| Formula | Space group | Theory | Electron-phonon coupling constant λ (r2SCAN) |
|---|---|---|---|
| BaNb4O6 | P4/mmm | linear response in r2SCAN | 0.26 |
| hexagonal Zr<sub>5</sub>NiSb<sub>3</sub> | #193 | linear response in r2SCAN | 0.47 |
| cubic LaYb | #221 | linear response in r2SCAN | 0.93 |
| monoclinic Y<sub>3</sub>Sc<sub>6</sub>Tl<sub>2</sub>PbC<sub>3</sub> | #12 | linear response in r2SCAN | 0.11 |